DFT results

| crystal | space group | functional | remark | alloy formation enthalpy from the R3m parent compounds CaTlSCl and CaTlSBr [meV/atom] |
|---|---|---|---|---|
| Ca₂Tl₂S₂BrCl | No. 6 | PET-OMat-S (machine-learned potential) | doubtful: it includes the strain energy of another functional's geometry | 0.052 |